Hf$_{6}$PtAl$_{2}$ (P-62m, no. 189), at 8 GPa | hybrid DFT (HSE06) | frequency of the lowest Γ-point optical mode (negative values denote imaginary frequencies): 92.11 cm-1
Rb$_{2}$CaMgF$_{6}$ (Fm-3m, no. 225) | DFT (r2SCAN) | frequency of the lowest Γ-point optical mode (negative values denote imaginary frequencies): 86.06 cm-1 | relative permittivity ε$_{r}$ (electronic contribution, averaged over directions): 2.121 | mean long-wavelength refractive index: 1.456 | birefringence Δn (n$_{e}$ − n$_{o}$): 0.000